Relaxed structures from a DFT study of Na on Ga's site at the threading edge (a-type) dislocation in GaN (P63mc)

They can include metastable forms and reference structures, such as a clean host or a free molecule. Learned potentials proposed many of the starting structures, and made any amorphous part.

The defect in the dipole's cell (Ga339N340Na, net moment 2 μB), relaxed in r2SCAN:
680
Lattice="27.1075 0 -0.0001 1.6682 27.6389 -0.0003 0 0 10.3674" pbc="T T T"
Ga 16.154 0.237 0.003
Ga 19.516 0.181 0.004
Ga 22.91 0.288 0.004
Ga 26.297 0.431 0.002
Ga 12.742 0.452 0.004
Ga 2.581 0.591 0.001
Ga 5.968 0.71 0.002
Ga 9.335 0.657 0.003
Ga 17.864 2.918 0
Ga 21.179 2.917 0
Ga 14.529 3.022 0
Ga 11.124 3.236 0.001
Ga 7.663 3.453 0.001
Ga 18.023 8.41 -0.001
Ga 14.925 8.514 0
Ga 11.901 8.706 0
Ga 16.554 11.258 -0.001
Ga 16.653 16.933 -0.001
Ga 10.66 17.345 0
Ga 7.585 17.409 -0.001
Ga 23.877 19.758 0.008
Ga 15.33 19.901 0
Ga 26.899 19.951 0
Ga 2.888 20.092 0
Ga 12.271 20.072 0.003
Ga 6.022 20.165 0
Ga 9.159 20.16 0.001
Ga 24.953 22.591 0.009
Ga 14.103 22.736 0.009
Ga 28.212 22.752 -0.001
Ga 4.367 22.868 -0.001
Ga 7.614 22.911 0
Ga 10.854 22.869 0.002
Ga 19.476 25.056 0.018
Ga 22.995 25.213 0.018
Ga 16.014 25.31 0.009
Ga 26.379 25.345 0.003
Ga 2.634 25.497 0
Ga 12.623 25.519 0.003
Ga 5.974 25.61 0
Ga 9.291 25.622 0.001
Ga 21.05 19.244 0.125
Ga 21.855 22.537 0.098
N 18.021 8.416 1.948
N 21.153 8.395 1.947
N 14.922 8.527 1.948
N 24.287 8.462 1.946
N 27.392 8.612 1.943
N 11.896 8.727 1.942
N 3.3 8.83 1.931
N 9.067 9.126 1.897
N 6.115 9.208 1.884
N 19.609 11.183 1.938
N 22.671 11.208 1.938
N 16.563 11.276 1.94
N 25.713 11.347 1.938
N 13.566 11.472 1.94
N 1.602 11.564 1.935
N 4.54 11.841 1.92
N 10.638 11.768 1.926
N 7.602 11.924 1.918
N 18.107 14.012 1.929
N 21.128 13.959 1.928
N 24.141 14.08 1.931
N 15.123 14.216 1.937
N 27.122 14.309 1.935
N 2.998 14.535 1.932
N 12.161 14.47 1.936
N 9.131 14.631 1.933
N 6.051 14.651 1.931
N 19.615 16.728 1.917
N 22.598 16.787 1.918
N 16.655 16.937 1.934
N 25.547 17.052 1.933
N 13.694 17.198 1.938
N 1.441 17.255 1.937
N 4.497 17.383 1.939
N 7.586 17.419 1.94
N 10.665 17.359 1.94
N 21.058 19.54 1.913
N 18.205 19.594 1.875
N 23.901 19.791 1.929
N 15.3 19.919 1.938
N 26.911 19.966 1.937
N 2.892 20.097 1.943
N 12.261 20.081 1.945
N 6.022 20.167 1.945
N 9.157 20.163 1.947
N 21.75 22.469 1.929
N 17.258 22.562 1.903
N 16.165 0.205 1.973
N 19.518 0.154 1.972
N 22.908 0.26 1.967
N 12.75 0.417 1.971
N 26.295 0.397 1.963
N 2.579 0.559 1.964
N 9.338 0.634 1.973
N 5.969 0.688 1.971
N 17.863 2.898 1.965
N 21.176 2.895 1.963
N 14.532 2.995 1.967
N 24.523 2.99 1.961
N 0.788 3.127 1.961
N 11.128 3.203 1.971
N 4.202 3.304 1.967
N 7.665 3.441 1.982
N 19.538 5.623 1.957
N 16.281 5.674 1.96
N 22.798 5.651 1.956
N 12.985 5.809 1.965
N 26.086 5.754 1.957
N 2.308 5.914 1.96
N 9.584 6.078 1.976
N 5.728 6.183 1.971
N 24.945 22.571 1.959
N 14.091 22.725 1.966
N 28.216 22.738 1.953
N 4.368 22.856 1.954
N 7.613 22.901 1.955
N 10.851 22.86 1.958
N 19.507 25.013 1.984
N 22.988 25.186 1.977
N 16.02 25.277 1.974
N 26.377 25.314 1.962
N 2.633 25.47 1.959
N 12.625 25.495 1.966
N 5.973 25.589 1.962
N 9.291 25.603 1.964
Na 19.591 21.48 2.36
Ga 19.515 2.011 2.594
Ga 16.182 2.066 2.594
Ga 22.872 2.096 2.594
Ga 26.241 2.23 2.593
Ga 12.791 2.264 2.598
Ga 2.531 2.397 2.595
Ga 5.953 2.547 2.599
Ga 9.361 2.491 2.601
Ga 17.897 4.744 2.593
Ga 21.172 4.74 2.592
Ga 14.603 4.841 2.593
Ga 24.467 4.825 2.591
Ga 0.684 4.959 2.59
Ga 11.232 5.042 2.6
Ga 4.083 5.142 2.594
Ga 7.695 5.302 2.637
Ga 16.432 7.515 2.594
Ga 19.578 7.465 2.592
Ga 22.74 7.491 2.591
Ga 13.327 7.639 2.596
Ga 25.893 7.589 2.591
Ga 1.888 7.732 2.591
Ga 10.301 7.849 2.598
Ga 4.885 7.935 2.59
Ga 21.147 10.23 2.591
Ga 18.058 10.253 2.592
Ga 24.233 10.299 2.59
Ga 15.003 10.368 2.593
Ga 27.282 10.45 2.589
Ga 12.002 10.571 2.59
Ga 3.17 10.664 2.586
Ga 9.082 10.927 2.59
Ga 6.088 10.988 2.586
Ga 19.603 13.008 2.587
Ga 22.666 13.035 2.587
Ga 16.56 13.107 2.589
Ga 25.696 13.182 2.586
Ga 13.568 13.314 2.589
Ga 1.577 13.403 2.586
Ga 4.553 13.647 2.588
Ga 10.606 13.584 2.591
Ga 7.587 13.722 2.59
Ga 18.082 15.831 2.581
Ga 21.122 15.772 2.58
Ga 24.143 15.904 2.581
Ga 15.105 16.053 2.589
Ga 27.11 16.149 2.585
Ga 12.139 16.3 2.591
Ga 3.002 16.358 2.589
Ga 9.113 16.448 2.592
Ga 6.05 16.467 2.59
Ga 19.615 18.557 2.571
Ga 22.535 18.613 2.567
Ga 16.701 18.78 2.585
Ga 25.461 18.892 2.583
Ga 13.741 19.034 2.592
Ga 1.383 19.086 2.588
Ga 4.474 19.21 2.589
Ga 7.589 19.246 2.591
Ga 10.69 19.187 2.592
Ga 23.332 21.566 2.597
Ga 15.67 21.714 2.593
Ga 26.628 21.779 2.585
Ga 2.769 21.923 2.586
Ga 12.436 21.904 2.59
Ga 6.001 21.997 2.589
Ga 9.22 21.993 2.59
Ga 21.323 24.204 2.597
Ga 17.693 24.306 2.604
Ga 24.727 24.393 2.585
Ga 14.264 24.55 2.59
Ga 28.099 24.563 2.588
Ga 4.329 24.688 2.589
Ga 7.632 24.737 2.591
Ga 10.93 24.693 2.591
Ga 19.504 26.91 2.592
Ga 22.911 27.008 2.603
Ga 16.08 27.123 2.598
Ga 26.304 27.143 2.593
Ga 2.586 27.302 2.592
Ga 12.669 27.337 2.595
Ga 5.964 27.431 2.592
Ga 9.309 27.448 2.594
Ga 7.567 8.427 2.718
N 21.174 4.752 4.55
N 24.462 4.838 4.548
N 0.674 4.978 4.549
N 16.439 7.51 4.54
N 19.58 7.463 4.54
N 22.738 7.491 4.538
N 13.343 7.629 4.536
N 25.882 7.583 4.535
N 1.864 7.719 4.529
N 10.328 7.825 4.528
N 4.844 7.907 4.517
N 7.557 8.135 4.515
N 18.054 10.24 4.533
N 21.147 10.219 4.533
N 24.237 10.285 4.532
N 14.996 10.35 4.534
N 27.287 10.43 4.53
N 3.175 10.644 4.524
N 11.992 10.552 4.531
N 6.099 10.949 4.501
N 9.065 10.88 4.51
N 19.598 12.989 4.525
N 22.675 13.013 4.524
N 16.547 13.089 4.527
N 25.712 13.159 4.526
N 13.557 13.299 4.531
N 1.592 13.381 4.527
N 4.566 13.625 4.52
N 10.59 13.56 4.524
N 7.585 13.701 4.518
N 21.13 15.735 4.511
N 18.074 15.805 4.513
N 24.163 15.873 4.517
N 15.117 16.054 4.529
N 27.122 16.126 4.527
N 3.013 16.341 4.528
N 12.135 16.283 4.531
N 9.111 16.434 4.529
N 6.055 16.454 4.528
N 19.639 18.471 4.482
N 22.577 18.542 4.489
N 16.79 18.814 4.525
N 25.46 18.866 4.523
N 13.776 19.026 4.537
N 1.381 19.075 4.534
N 4.475 19.204 4.536
N 7.594 19.24 4.537
N 10.703 19.179 4.538
N 26.591 21.782 4.549
N 2.758 21.93 4.546
N 6.001 22.004 4.546
N 9.231 21.998 4.547
N 19.519 2.029 4.559
N 16.178 2.093 4.56
N 22.866 2.106 4.556
N 12.787 2.295 4.562
N 26.236 2.255 4.553
N 2.529 2.426 4.558
N 9.358 2.515 4.57
N 5.954 2.569 4.568
N 17.9 4.756 4.552
N 14.607 4.86 4.554
N 11.234 5.068 4.563
N 4.075 5.166 4.558
N 7.682 5.314 4.593
N 23.25 21.532 4.556
N 15.767 21.743 4.558
N 12.47 21.911 4.55
N 21.214 24.196 4.575
N 17.699 24.369 4.567
N 24.697 24.409 4.553
N 14.275 24.58 4.557
N 28.088 24.585 4.551
N 4.327 24.708 4.552
N 10.935 24.711 4.555
N 7.635 24.753 4.553
N 19.496 26.952 4.567
N 22.889 26.992 4.57
N 16.076 27.156 4.564
N 26.295 27.165 4.556
N 2.584 27.33 4.555
N 12.667 27.365 4.562
N 5.965 27.455 4.558
N 9.309 27.47 4.56
N 19.286 21.52 4.914
Ga 16.154 0.243 5.186
Ga 19.517 0.178 5.186
Ga 22.896 0.264 5.185
Ga 26.29 0.424 5.184
Ga 12.743 0.451 5.187
Ga 2.579 0.589 5.184
Ga 5.968 0.709 5.185
Ga 9.336 0.656 5.186
Ga 17.864 2.917 5.184
Ga 21.179 2.915 5.183
Ga 14.528 3.024 5.184
Ga 24.519 3.007 5.182
Ga 0.785 3.155 5.181
Ga 11.124 3.236 5.184
Ga 4.201 3.339 5.181
Ga 7.663 3.452 5.184
Ga 19.541 5.632 5.181
Ga 16.286 5.683 5.18
Ga 22.797 5.661 5.179
Ga 12.99 5.821 5.177
Ga 26.08 5.763 5.176
Ga 2.299 5.925 5.17
Ga 9.58 6.099 5.173
Ga 5.734 6.22 5.167
Ga 18.023 8.41 5.183
Ga 21.153 8.39 5.181
Ga 14.926 8.516 5.184
Ga 24.286 8.455 5.18
Ga 27.385 8.596 5.18
Ga 11.902 8.708 5.184
Ga 3.288 8.808 5.177
Ga 9.029 9.07 5.166
Ga 6.136 9.155 5.157
Ga 19.605 11.169 5.182
Ga 22.676 11.193 5.181
Ga 16.555 11.262 5.182
Ga 25.721 11.329 5.18
Ga 1.609 11.542 5.177
Ga 13.558 11.457 5.181
Ga 10.616 11.74 5.177
Ga 4.556 11.814 5.174
Ga 7.598 11.9 5.175
Ga 21.131 13.933 5.179
Ga 18.097 13.995 5.18
Ga 24.155 14.055 5.179
Ga 15.117 14.212 5.179
Ga 27.137 14.286 5.177
Ga 3.013 14.514 5.179
Ga 12.146 14.451 5.181
Ga 6.056 14.636 5.179
Ga 9.123 14.615 5.181
Ga 19.615 16.684 5.172
Ga 22.61 16.74 5.177
Ga 16.685 16.968 5.169
Ga 25.556 17.031 5.176
Ga 1.449 17.238 5.181
Ga 13.699 17.186 5.184
Ga 10.666 17.346 5.184
Ga 4.503 17.372 5.182
Ga 7.588 17.41 5.183
Ga 18.394 19.739 5.161
Ga 23.873 19.766 5.166
Ga 15.378 19.916 5.182
Ga 26.892 19.954 5.18
Ga 2.886 20.093 5.183
Ga 12.293 20.072 5.186
Ga 6.024 20.166 5.184
Ga 9.168 20.159 5.185
Ga 21.163 22.312 5.206
Ga 17.574 22.52 5.178
Ga 24.848 22.568 5.168
Ga 14.158 22.735 5.173
Ga 28.189 22.749 5.179
Ga 4.363 22.867 5.182
Ga 7.619 22.91 5.183
Ga 10.873 22.867 5.183
Ga 19.482 25.084 5.186
Ga 22.932 25.124 5.182
Ga 16.02 25.306 5.187
Ga 26.357 25.328 5.182
Ga 2.628 25.493 5.183
Ga 12.629 25.514 5.186
Ga 5.974 25.608 5.183
Ga 9.294 25.619 5.185
Ga 21.084 19.293 5.303
N 22.897 0.24 7.149
N 26.291 0.394 7.146
N 2.578 0.558 7.148
N 17.864 2.896 7.148
N 21.175 2.891 7.147
N 24.519 2.982 7.144
N 0.786 3.126 7.145
N 19.539 5.621 7.141
N 22.797 5.649 7.14
N 16.282 5.673 7.144
N 12.985 5.81 7.149
N 26.084 5.751 7.14
N 2.307 5.913 7.144
N 18.022 8.416 7.132
N 21.153 8.394 7.131
N 14.923 8.527 7.131
N 24.287 8.461 7.13
N 27.391 8.611 7.127
N 11.896 8.727 7.125
N 3.3 8.829 7.115
N 9.067 9.127 7.08
N 6.115 9.208 7.068
N 19.609 11.182 7.122
N 22.672 11.207 7.122
N 16.565 11.277 7.123
N 25.712 11.348 7.122
N 13.567 11.473 7.123
N 1.602 11.563 7.119
N 4.54 11.841 7.103
N 10.639 11.769 7.11
N 7.603 11.924 7.102
N 18.111 14.015 7.114
N 21.13 13.957 7.111
N 24.14 14.082 7.115
N 15.126 14.217 7.118
N 27.123 14.308 7.119
N 2.998 14.534 7.116
N 12.163 14.472 7.119
N 9.132 14.631 7.116
N 6.052 14.651 7.115
N 19.628 16.728 7.093
N 22.595 16.796 7.103
N 16.666 16.937 7.103
N 25.549 17.049 7.116
N 13.701 17.201 7.124
N 1.442 17.254 7.12
N 4.498 17.383 7.122
N 7.588 17.419 7.123
N 10.669 17.36 7.124
N 18.234 19.603 7.085
N 21.072 19.593 7.114
N 23.914 19.775 7.103
N 15.314 19.924 7.119
N 26.914 19.963 7.12
N 2.893 20.097 7.126
N 12.266 20.084 7.127
N 6.023 20.167 7.129
N 9.158 20.164 7.13
N 17.325 22.537 7.137
N 21.754 22.464 7.066
N 24.942 22.575 7.128
N 14.079 22.743 7.128
N 28.215 22.739 7.133
N 4.367 22.856 7.136
N 7.612 22.902 7.138
N 10.848 22.863 7.138
N 26.37 25.308 7.144
N 2.631 25.469 7.143
N 12.621 25.5 7.15
N 5.972 25.589 7.145
N 9.289 25.604 7.148
N 19.514 0.147 7.156
N 16.162 0.207 7.158
N 12.745 0.423 7.154
N 9.336 0.636 7.156
N 5.968 0.689 7.154
N 14.532 2.996 7.151
N 11.126 3.205 7.155
N 4.202 3.304 7.151
N 7.664 3.442 7.166
N 9.583 6.079 7.16
N 5.728 6.183 7.154
N 19.491 25.022 7.17
N 22.956 25.126 7.153
N 16.011 25.289 7.154
Ga 23.388 21.543 7.719
Ga 19.516 2.007 7.777
Ga 16.181 2.067 7.779
Ga 22.867 2.086 7.775
Ga 26.239 2.227 7.776
Ga 12.789 2.267 7.781
Ga 2.53 2.397 7.778
Ga 5.953 2.547 7.782
Ga 9.36 2.493 7.784
Ga 17.897 4.743 7.776
Ga 21.172 4.737 7.775
Ga 14.603 4.842 7.777
Ga 24.465 4.821 7.774
Ga 0.683 4.958 7.774
Ga 11.232 5.043 7.783
Ga 4.083 5.142 7.778
Ga 7.694 5.303 7.821
Ga 16.433 7.515 7.778
Ga 19.579 7.464 7.776
Ga 22.74 7.49 7.775
Ga 13.327 7.64 7.779
Ga 25.892 7.587 7.775
Ga 1.888 7.732 7.775
Ga 10.301 7.85 7.781
Ga 4.885 7.935 7.774
Ga 21.147 10.229 7.774
Ga 18.059 10.252 7.775
Ga 24.233 10.298 7.774
Ga 15.004 10.368 7.776
Ga 27.282 10.449 7.773
Ga 12.002 10.572 7.774
Ga 3.17 10.663 7.769
Ga 9.083 10.927 7.773
Ga 6.088 10.988 7.769
Ga 19.605 13.007 7.771
Ga 22.667 13.033 7.771
Ga 16.562 13.109 7.772
Ga 25.696 13.182 7.77
Ga 13.569 13.315 7.771
Ga 1.577 13.402 7.769
Ga 4.553 13.647 7.772
Ga 10.607 13.585 7.774
Ga 7.588 13.722 7.773
Ga 18.09 15.833 7.765
Ga 21.126 15.766 7.765
Ga 24.142 15.907 7.764
Ga 15.111 16.051 7.769
Ga 27.112 16.147 7.768
Ga 12.142 16.301 7.775
Ga 3.003 16.358 7.772
Ga 9.115 16.449 7.775
Ga 6.051 16.468 7.774
Ga 19.653 18.534 7.75
Ga 22.544 18.619 7.753
Ga 16.685 18.748 7.765
Ga 25.471 18.885 7.767
Ga 13.743 19.037 7.775
Ga 1.387 19.085 7.77
Ga 4.475 19.21 7.773
Ga 7.59 19.246 7.774
Ga 10.692 19.188 7.775
Ga 15.601 21.737 7.767
Ga 26.634 21.777 7.755
Ga 2.77 21.923 7.767
Ga 12.426 21.909 7.771
Ga 6.001 21.997 7.771
Ga 9.218 21.994 7.772
Ga 21.264 24.222 7.79
Ga 17.658 24.335 7.79
Ga 24.728 24.388 7.768
Ga 14.256 24.564 7.777
Ga 28.099 24.562 7.77
Ga 4.328 24.688 7.772
Ga 7.631 24.737 7.774
Ga 10.927 24.696 7.775
Ga 19.497 26.916 7.782
Ga 22.899 26.985 7.769
Ga 16.072 27.128 7.779
Ga 26.302 27.139 7.774
Ga 2.586 27.301 7.775
Ga 12.666 27.342 7.779
Ga 5.964 27.431 7.776
Ga 9.307 27.45 7.778
Ga 7.567 8.427 7.902
Ga 18.549 21.281 7.865
N 19.518 2.03 9.742
N 16.18 2.088 9.745
N 22.87 2.119 9.736
N 12.787 2.296 9.746
N 26.239 2.26 9.736
N 2.529 2.428 9.742
N 17.9 4.756 9.735
N 21.173 4.753 9.733
N 24.463 4.843 9.73
N 14.608 4.858 9.738
N 0.675 4.98 9.732
N 11.234 5.068 9.747
N 4.076 5.167 9.742
N 16.439 7.51 9.723
N 19.58 7.463 9.724
N 22.738 7.492 9.722
N 13.342 7.627 9.72
N 25.882 7.586 9.718
N 1.864 7.72 9.713
N 10.328 7.824 9.711
N 4.844 7.908 9.701
N 7.556 8.134 9.698
N 18.054 10.239 9.717
N 21.147 10.22 9.716
N 14.995 10.347 9.717
N 24.237 10.286 9.715
N 27.286 10.431 9.713
N 11.989 10.548 9.714
N 3.174 10.645 9.708
N 6.098 10.948 9.685
N 9.063 10.879 9.693
N 19.598 12.989 9.708
N 22.674 13.015 9.708
N 16.543 13.083 9.71
N 25.711 13.16 9.709
N 13.549 13.289 9.713
N 1.591 13.382 9.711
N 4.565 13.624 9.703
N 10.586 13.557 9.707
N 7.583 13.699 9.701
N 21.126 15.739 9.696
N 18.063 15.798 9.697
N 24.161 15.877 9.699
N 15.094 16.029 9.709
N 27.121 16.128 9.711
N 3.013 16.34 9.712
N 12.124 16.277 9.714
N 9.106 16.432 9.713
N 6.053 16.453 9.712
N 19.603 18.458 9.656
N 22.572 18.559 9.673
N 16.696 18.744 9.69
N 25.458 18.873 9.709
N 13.738 19.016 9.717
N 1.384 19.073 9.717
N 4.475 19.203 9.719
N 7.588 19.239 9.72
N 10.688 19.177 9.72
N 18.809 21.372 9.709
N 23.363 21.564 9.694
N 15.64 21.731 9.722
N 26.626 21.783 9.723
N 2.767 21.93 9.728
N 12.434 21.911 9.731
N 6 22.004 9.729
N 9.22 21.998 9.73
N 21.286 24.236 9.743
N 24.722 24.422 9.739
N 14.263 24.581 9.744
N 28.097 24.588 9.734
N 4.329 24.709 9.735
N 10.929 24.713 9.739
N 7.633 24.754 9.736
N 22.905 27.031 9.736
N 16.072 27.158 9.747
N 26.302 27.176 9.738
N 2.586 27.333 9.738
N 12.664 27.368 9.746
N 5.966 27.457 9.742
N 9.307 27.472 9.744
N 9.357 2.516 9.754
N 5.954 2.57 9.752
N 7.682 5.315 9.777
N 17.676 24.363 9.751
N 19.501 26.933 9.755
Ga 9.028 9.069 10.349
Ga 6.136 9.155 10.341
Ga 24.523 3.015 10.365
Ga 0.787 3.158 10.365
Ga 4.202 3.34 10.365
Ga 19.541 5.632 10.365
Ga 16.286 5.682 10.364
Ga 22.797 5.662 10.363
Ga 12.991 5.819 10.361
Ga 26.081 5.766 10.36
Ga 2.3 5.927 10.354
Ga 9.58 6.098 10.357
Ga 5.735 6.221 10.35
Ga 21.153 8.391 10.365
Ga 24.286 8.456 10.364
Ga 27.385 8.598 10.363
Ga 3.287 8.809 10.361
Ga 19.605 11.169 10.366
Ga 22.676 11.194 10.365
Ga 25.721 11.33 10.363
Ga 1.609 11.543 10.361
Ga 13.554 11.451 10.365
Ga 10.615 11.738 10.361
Ga 4.556 11.814 10.358
Ga 7.598 11.899 10.358
Ga 21.129 13.934 10.364
Ga 18.093 13.988 10.364
Ga 24.154 14.057 10.363
Ga 15.108 14.198 10.364
Ga 27.136 14.287 10.361
Ga 12.142 14.447 10.365
Ga 3.012 14.514 10.363
Ga 6.055 14.635 10.363
Ga 9.121 14.614 10.364
Ga 19.601 16.675 10.366
Ga 22.609 16.742 10.362
Ga 25.556 17.031 10.362
Ga 1.449 17.237 10.365
Ga 13.687 17.178 10.365
Ga 4.502 17.371 10.366
Ga 18.265 19.641 10.364
Ga 17.393 22.503 10.357
